With PBE, we obtain for Co₂PI (space group P6̄m2) (at the lattice parameters of Mn₂PI) an average nearest-neighbor distance of 2.484 Å and an average distance from the Co site to its 4 nearest neighbors of 2.357 Å.
With PBEsol, we obtain for ScTaV₂Re₂ (space group Imm2) (shear strain of +2.25% between the [001] and [010] directions) an average nearest-neighbor distance of 2.683 Å, a shortest Sc–neighbor distance in the first coordination shell of 2.974 Å and a maximum first-shell bond length around scandium of 3.186 Å.
With PBEsol, we obtain for cubic perovskite BaNbO₃ (shear strain of +1.5% between the [110] and [001] directions) an average nearest-neighbor distance of 2.207 Å, a shortest O–neighbor distance in the first coordination shell of 2.041 Å and a maximum first-shell bond length around oxygen of 2.041 Å.
With PBEsol, we obtain for CaY₂CrO₆ (space group R3̄) (-3% biaxial strain parallel to (0001), zero out-of-plane strain) an average nearest-neighbor distance of 1.975 Å, a shortest Cr–neighbor distance in the first coordination shell of 1.887 Å and a maximum first-shell bond length around chromium of 1.887 Å.
Calculations on La₂AgCuAs₄ (space group P4̄m2) (at the lattice parameters of La₂AgCuSb₄) with PBE yield an average nearest-neighbor distance of 2.988 Å and an average first-shell bond length around the As site of 3.075 Å.
Calculations on 3R-CuInO₂ (+2.25% biaxial strain parallel to (0001), zero out-of-plane strain) with PBE yield an average nearest-neighbor distance of 1.955 Å, a shortest O–neighbor distance in the first coordination shell of 1.858 Å and a maximum first-shell bond length around oxygen of 1.858 Å.
With r2SCAN, we obtain for melilite-type Sr₂MgGe₂O₇ (under uniaxial strain of +1% in the [001] direction, other dimensions fixed) an average nearest-neighbor distance of 1.906 Å, a shortest O–neighbor distance in the first coordination shell of 1.733 Å and a maximum first-shell bond length around oxygen of 1.941 Å.
With r2SCAN, we obtain for In4GaAs5 (space group Imm2) (+1.5% shear strain between [010] and [100]) an average nearest-neighbor distance of 2.570 Å, a shortest Ga–neighbor distance in the first coordination shell of 2.463 Å and a maximum first-shell bond length around gallium of 2.521 Å.
Calculations on ordered In₀.₂₅Al₀.₇₅Sb (space group Pmm2) (at the lattice parameters of GaAl₃Sb₄) with PBEsol yield an average nearest-neighbor distance of 2.684 Å and an average distance from the In site to its 5 nearest neighbors of 2.849 Å.
Calculations on MgZnO2 (space group P-4m2) (+2% biaxial strain in the (001) plane, other dimensions held) with PBE yield an average nearest-neighbor distance of 2.019 Å, a shortest O–neighbor distance in the first coordination shell of 2.013 Å and a maximum first-shell bond length around oxygen of 2.037 Å.
Calculations on ordered PbZr₀.₅Ti₀.₅O₃ (space group Pmm2) (+1% biaxial strain parallel to (100), zero out-of-plane strain) with PBEsol yield an average nearest-neighbor distance of 2.035 Å, a shortest O–neighbor distance in the first coordination shell of 1.757 Å and a maximum first-shell bond length around oxygen of 2.121 Å.
With PBEsol, we obtain for Ag₂CuSn (space group P6̄m2) (at the lattice parameters of Pd₂CuSn) an average nearest-neighbor distance of 2.592 Å and an average distance from the Ag site to its 8 nearest neighbors of 2.648 Å.
With LDA, we obtain for DyY (space group P6̄m2) (under uniaxial strain of +2.4% in the [0001] direction, other dimensions fixed) an average nearest-neighbor distance of 3.459 Å, a shortest Dy–neighbor distance in the first coordination shell of 3.459 Å and a maximum first-shell bond length around dysprosium of 3.479 Å.
Calculations on ordered Ge₀.₆₂₅Si₀.₃₇₅ (space group Cm) (under uniaxial strain of -3% in the [010] direction, other dimensions fixed) with PBE yield an average nearest-neighbor distance of 2.397 Å, a shortest Si–neighbor distance in the first coordination shell of 2.362 Å and a maximum first-shell bond length around silicon of 2.446 Å.
With PBEsol, we obtain for FeTaO₂Se₂ (space group P2/m) (under uniaxial strain of +1.5% in the [001] direction, other dimensions fixed) an average nearest-neighbor distance of 2.175 Å, a shortest Fe–neighbor distance in the first coordination shell of 2.152 Å and a maximum first-shell bond length around iron of 2.152 Å.
With PBEsol, we obtain for a two-dimensional crystal of HfSn₃Se₈ (strained +1% along both in-plane axes) an average nearest-neighbor distance of 2.697 Å, a thickness t measured between outermost atomic centres of 3.189 Å, a shortest Sn–neighbor distance in the first coordination shell of 2.704 Å and a maximum first-shell bond length around tin of 2.767 Å.